DFT results

At the RPBE at r2SCAN's lattice level, a N atom occupying an O lattice site next to a Sr atom occupying a Hf lattice site in monoclinic hafnium oxide [P21/c, No. 14] (charge state +2, 3-fold coordinated O site, C1 symmetry) shows a length of the shortest N–O bond at the defect center in a supercell of 96 lattice sites with single-k-point sampling of 1.339 Å.